Calculated properties

SrSbO2Cl (P21/m), (010) surface, 12.5 Å film by GGA-PBEsol → electron affinity 2.1 eV
MgHfPd2 (No. 65) by MACE-MPA-0 (machine-learned potential) → volume 18 Å³/atom
HfMoN2 (No. 62), (0 1 0) surface plane, 7.5 Å thick film by GGA-PBEsol → work function 4.0 eV
BaPdGe3 (No. 107) by HSE12s → density of states within about 0.2 eV of the Fermi level 0.332 states/eV per atom
Mg4La5Al (P4/mmm), (110) surface, 10.9 Å film by BLYP → work function 2.0 eV
YScN2 (No. 166), (10-10) surface plane, 6.7 Å thick film by r²SCAN+SOC (remark: doubtful) → work function 3.2 eV
NaCl-type ScSe, Ti atom occupying a Sc lattice site (TiSc), 1/16 substitution by GGA-PBEsol → density of states within about 0.4 eV of the Fermi level 0.655 states/eV per atom, spin polarisation near the Fermi level 1.61 %
D022 NbAl3 (I4/mmm), Mn substituting for Nb, 1 in 9 by PBEsol+DMFT → largest lasting moment of a d shell in the paramagnet 2.165 μB, largest instantaneous moment of a d shell 2.659 μB
LaAu2ZnAl2 (No. 12) by r²SCAN → density of states within about 0.4 eV of the Fermi level 0.440 states/eV per atom
MoAl5 (P6322), Be substituting for Al (site 1 of 3), 1 in 40 by GGA-PBEsol → substitution energy 0.9 eV
La3AuGa3Ge2 (No. 189), (10-10) surface plane, 6.3 Å thick film by HSE → calculated band gap 0.0 eV
Ba4Au3 (No. 166), (10-11) surface plane, 9.4 Å thick film by HSE → density of states within about 0.2 eV of the Fermi level 0.818 states/eV per atom
Sc2TaCo3 (No. 123) by GGA-PBEsol → bulk modulus 142 GPa
Ba3Au8Sn3 (No. 12) by r²SCAN → density of states within about 0.4 eV of the Fermi level 0.396 states/eV per atom
YSc2N3 (No. 129) by MACE-MPA-0 (machine-learned potential) → shear modulus (Hill average) 145.1 GPa, Young's modulus (Hill average) 343.9 GPa, elastic constant C11 383.9 GPa, elastic constant C12 72.81 GPa, elastic constant C13 92.69 GPa, elastic constant C33 352.4 GPa
AgCu4 (I4/mmm), (110) surface, 7.5 Å film by r²SCAN+D4 → work function 4.5 eV
ordered Sr0.375Ca0.625 (No. 166), (11-20) surface plane, 8.0 Å thick film by HSE (remark: doubtful) → density of states within about 0.2 eV of the Fermi level 0.956 states/eV per atom
CaRu2C2 (No. 139), neutral Ca vacancy (VCa), 25-site supercell, all Δμ = 0 relative to the elemental phases by GGA-PBEsol → formation energy 2.9 eV
Ni5Cu (No. 187) by GGA-PBEsol → magnetic moment 0.5 μB/atom
BeCd4Te5 (No. 44), (1 0 0) surface plane, 8.9 Å thick film by GGA-PBEsol → electron affinity 3.7 eV
Zn2SiO4 (I-42d), Zr substituting for Zn, 1 in 8 by r²SCAN → lattice constant c 6.770 Å, mean distance from the doped site to its 4 nearest neighbours 2.091 Å, change in volume per atom 3.221 %
Ti3Ga (No. 223), neutral interstitial H (H_i), 32-atom supercell by HSE → density of states within about 0.4 eV of the Fermi level 0.926 states/eV per atom
Y3Se2 (No. 166) by GGA-PBEsol → calculated band gap 0.0 eV
LiFeN (No. 31), (1 0 0) surface plane, 7.1 Å thick film by GGA-PBEsol → magnetic moment 0.2 μB/atom